Computed values

Ca$_{2}$GeTe$_{2}$F$_{2}$ [P$\bar{4}$m2] was studied in PBEsol, where its frequency of the lowest Γ-point optical mode (negative values denote imaginary frequencies) equals 32.64 cm⁻¹, its orientationally averaged electronic relative permittivity ε$_{r}$,∞ equals 7.739 and its direction-averaged n(0) equals 2.782. Within PBEsol, Pt$_{2}$CuAl [Pmmm] is found to have a frequency of the lowest Γ-point optical mode (negative values denote imaginary frequencies) of 88.17 cm⁻¹, a total EPC strength λ of 0.152 and an electron mean free path at 300 K of 28.25 nm. Within r2SCAN, YTi$_{2}$TaO$_{8}$ [I$\bar{4}$m2] is found to have a frequency of the lowest Γ-point optical mode (negative values denote imaginary frequencies) of 105.2 cm⁻¹, a κ$_{l}$,avg (300 K) of 3.210 W m-1 K-1, a lattice thermal conductivity κ$_{⊥}$ (normal to c) at 300 K of 3.082 W m-1 K-1, a c-axis lattice thermal conductivity at 300 K of 3.467 W m-1 K-1 and a direction-averaged lattice contribution to the thermal conductivity at 300 K with every element isotopically pure of 3.212 W m-1 K-1. cubic CeO$_{2}$ ((001) in-plane biaxial strain of -0.8%) was studied in PBEsol, where its frequency of the lowest Γ-point optical mode (negative values denote imaginary frequencies) equals 287.7 cm⁻¹, its κ$_{l}$,avg (300 K) equals 17.66 W m-1 K-1, its lattice thermal conductivity κ$_{⊥}$ (normal to c) at 300 K equals 17.70 W m-1 K-1, its c-axis lattice thermal conductivity at 300 K equals 17.58 W m-1 K-1 and its direction-averaged lattice contribution to the thermal conductivity at 300 K with every element isotopically pure equals 17.70 W m-1 K-1. Measurements on unstrained CeO2 (Fm-3m) find a thermal conductivity of 11.5 W/(m K) (ceramic, 311 K, not fully dense, bulk density 6.20 g/cm3, high vacuum apparatus) and a thermal conductivity of 0.117 W/(cm K) (ceramic, 320.3 K, sintered, density 6.20 g/cm3). Measurements on unstrained CeO2 (fluorite, Fm-3m) find a thermal conductivity of 12 W/(m K).